DFT results

At the PBE level, trigonal intermetallic NiMoAl10 (No. 149) (-0.5% (0001) biaxial strain) shows a cell parameter a of 4.852 angstrom, a lattice parameter c of 8.972 angstrom, a theoretical density of 3.854 g/cm³, an average nearest-neighbor distance ⟨dNN⟩ of 2.751 angstrom, a shortest center-to-vertex distance in the Ni coordination polyhedron of 2.736 angstrom and a distance from nickel to the furthest atom in its first coordination sphere of 2.801 angstrom. At the PBEsol level, orthorhombic lithium nitridoferrate(III) (No. 72) (uniaxially strained by +0.5% along [010]) shows a theoretical E_gap of 0.00 eV. Experiment gives NaOH (Cmcm) a formation enthalpy of -425.61 kJ/mol (298.15 K). According to SevenNet-0 (machine-learned potential), α-caustic soda (No. 63) has a formation energy per atom of -1.36 eV/atom. At the PET-OMAD-S (machine-learned potential) level, hexagonal S6SiW6Zn (No. 174) (remark: without LO-TO splitting) shows a maximum zone-center phonon frequency (no LO-TO splitting) of 377 cm-1. At the optB88-vdW level, TiS2 (P-3m1) shows an average DOS within approximately ±0.2 eV of the Fermi level of 0.139 states/eV per atom, a Voigt–Reuss–Hill shear modulus of 30.78 GPa, a Young's modulus E in the Hill approximation of 75.17 GPa, an elastic stiffness constant C11 of 146.7 GPa, an elastic stiffness constant C12 of 32.56 GPa and an elastic stiffness constant C13 of 14.81 GPa. According to PET-MAD-S 1.6 (machine-learned potential), rhombohedral ordered SnSi2.5Ge2.5C (No. 160) (remark: without LO-TO splitting) has a maximum zone-center phonon frequency (no LO-TO splitting) of 756 cm-1. According to PET-OMat-S+D3(BJ) (machine-learned potential), BiSb3Se2Te4 (R3m) (-4.5% biaxial strain in the (0001) plane) has a volume of 29.0 Å³/atom. According to CHGNet 0.3.0 (machine-learned potential), monoclinic O6Si2Sn (No. 5) (-1.5% (001) biaxial strain) has a volume of 15.4 Å³/atom. At the MACE-MPA-0 (machine-learned potential) level, monoclinic CdClGaS2 (No. 10) (remark: without LO-TO splitting) shows a maximum zone-center phonon frequency (no LO-TO splitting) of 356 cm-1. At the GW (G0W0 from PBE) level, monoclinic ordered MoS0.5SeTe0.5 (No. 6) (under uniaxial strain of -3% in the [010] direction, other dimensions fixed) shows a theoretical E_gap of 1.02 eV. At the r2SCAN+D3(BJ) level, monoclinic Mo3ReS4Te4 (No. 6) (at 1 GPa) shows a distance from sulfur to the furthest atom in its first coordination sphere of 2.596 angstrom and a volume change of -2.135 %. At the r²SCAN level, cubic AgCl6Rb2Sb (-2.4% (111) biaxial strain) shows a cell parameter a of 10.55 angstrom, a theoretical density of 3.474 g/cm³, an average nearest-neighbor distance ⟨dNN⟩ of 2.837 angstrom, a shortest center-to-vertex distance in the Ag coordination polyhedron of 2.648 angstrom, a distance from silver to the furthest atom in its first coordination sphere of 2.648 angstrom and a lattice strain perpendicular to the (111) planes of 3.031 %.